First-principles data

(1 0 0) Ga₄Ti₂Ho surface (I4/mmm, #139), 2 Ga termination above HoTi₂ by r²SCAN => surface formation energy 1.67 J/m^2
(112̄6) Bi2Te3-type In₂Te₃ surface (R3̄m, #166), Te termination above In and Te by r2SCAN+rVV10 => surface formation energy 0.51 J/m^2
(0 1 0) ScBiO₄ surface (P2/c, #13), 2 O termination above Bi by r²SCAN => surface formation energy 1.25 J/m^2
(3 1 1) Rh₂Yb surface (Fd3̄m, #227), half a plane of Rh termination above Yb by r²SCAN => surface formation energy 1.85 J/m^2